Formula, Space group, System, Method, Remark, Result
D019 Fe₃Ge, "P6₃/mmc, No. 194", "Ru_Ge center, site fraction 1/6", DFT-PBEsol, doubtful, density of states within about 0.4 eV of the Fermi level 1.056 states/eV per atom; spin polarisation near the Fermi level -2.12 %; net spin moment of the cell 32.89 μB; largest spin moment on one atom 2.062 μB
ZrTi7C4, Pm, "neutral C vacancy (site 1 of 3), 36-atom cell", DFT-r2SCAN, -, density of states within about 0.4 eV of the Fermi level 0.684 states/eV per atom
TaNbW₂Co₁₂, "Pmm2, No. 25", "neutral V_Co center (site 2 of 8), 32-atom simulation cell", DFT-PBEsol, -, density of states within about 0.4 eV of the Fermi level 0.956 states/eV per atom; spin polarisation near the Fermi level -5.20 %; net spin moment of the cell 2.719 μB; largest spin moment on one atom 0.351 μB
Sn₅Ge₉, "Cm, No. 8", "neutral Ge_Sn center (site 5 of 5), 42-atom simulation cell", SG4, -, density of states within about 0.4 eV of the Fermi level 0.084 states/eV per atom
Mn5Si3-type pentaniobium trisilicide, -, "Sb_Nb center (8-fold site), site fraction 1/20", HSE12s, -, density of states within about 0.4 eV of the Fermi level 0.537 states/eV per atom
HfRe₃S₄Te₄, "R3m, No. 160", -, r2SCAN+rVV10, -, density of states within about 0.4 eV of the Fermi level 0.430 states/eV per atom
Ti₁₃Ni₂, "P-1, No. 2", -, r2SCAN+rVV10, -, density of states within about 0.4 eV of the Fermi level 1.165 states/eV per atom
KTiF₂Cl₂, "P4/mmm, No. 123", "Na_K center, site fraction 1/4", DFT-r2SCAN, -, density of states within about 0.4 eV of the Fermi level 0.175 states/eV per atom; spin polarisation near the Fermi level 98.96 %; net spin moment of the cell 4 μB; largest spin moment on one atom 0.767 μB
SrNi₆P₂, "P4/mmm, No. 123", "neutral V_Ni center (12-fold site), 36-atom simulation cell", DFT-PBEsol, -, density of states within about 0.4 eV of the Fermi level 1.052 states/eV per atom; spin polarisation near the Fermi level -8.41 %; largest spin moment on one atom 0.401 μB
Mg₃Ga, "P-6m2, No. 187", "neutral Mgᵢ center, 48-atom simulation cell", DFT-PBEsol, -, density of states within about 0.4 eV of the Fermi level 0.392 states/eV per atom
Ni₉ZnSb₂, "P4/mmm, No. 123", "Ga_Zn center, site fraction 1/4", DFT-PBEsol, -, density of states within about 0.4 eV of the Fermi level 0.802 states/eV per atom; net spin moment of the cell 0.000 μB; largest spin moment on one atom 0.000 μB
Ba₂Pt₃Ga, "Pmm2, No. 25", "neutral V_Ba center (next to 4 Ga and 8 Pt), 24-atom simulation cell", DFT-r2SCAN, -, density of states within about 0.4 eV of the Fermi level 0.482 states/eV per atom
Sc₅C, "R-3m, No. 166", "B_C center, site fraction 1/4", HISS, -, density of states within about 0.4 eV of the Fermi level 0.817 states/eV per atom
Rh₃Ni, "I4/mmm, No. 139", "neutral V_Ni center, 32-atom simulation cell", HISS, -, density of states within about 0.4 eV of the Fermi level 0.517 states/eV per atom; spin polarisation near the Fermi level -5.75 %; net spin moment of the cell 16.68 μB; largest spin moment on one atom 1.516 μB
Nb₆WRh, "I4/mmm, No. 139", "neutral V_W center, 32-atom simulation cell", DFT-r2SCAN, -, density of states within about 0.4 eV of the Fermi level 0.830 states/eV per atom
A15 Mo3Sn, Pm-3n, "La substituting for Mo, 16.7% La", WC, -, density of states within about 0.4 eV of the Fermi level 0.780 states/eV per atom
LaAu₂Ge₂, "I4/mmm, No. 139", -, DFT-r2SCAN, -, density of states within about 0.4 eV of the Fermi level 0.277 states/eV per atom
Fe₃SnC, "Pm-3m, No. 221", "In_Sn center, site fraction 1/8", DFT (LDA), -, density of states within about 0.4 eV of the Fermi level 1.223 states/eV per atom; largest spin moment on one atom 0.001 μB
Rh₃Te₈, "R-3, No. 148", "I_Te center (4-fold site), site fraction 1/24", DFT-r2SCAN, -, density of states within about 0.4 eV of the Fermi level 0.300 states/eV per atom
full-Heusler MnCo₂Ge, -, "As_Mn center, x_As = 25%", DFT-HSE06, -, density of states within about 0.4 eV of the Fermi level 0.319 states/eV per atom; spin polarisation near the Fermi level -6.91 %; net spin moment of the cell 19.56 μB; largest spin moment on one atom 3.821 μB